DFT results

Al1 O2 Tl1 [Fd-3m] / AFQMC on cohesion (against r2SCAN) / AFQMC correction to the cohesive energy 0.03 eV per atom
Mg2 N3 Nb1 [C2/m] / AFQMC on cohesion (against r2SCAN) / AFQMC correction to the cohesive energy 0.07 eV per atom
LiGaGe-type lithium zinc antimonide / AFQMC on cohesion (against r2SCAN) / AFQMC correction to the cohesive energy 0.02 eV per atom
Ba2 O3 Rb2 [C2/m] / AFQMC on cohesion (against r2SCAN) / AFQMC correction to the cohesive energy -0.07 eV per atom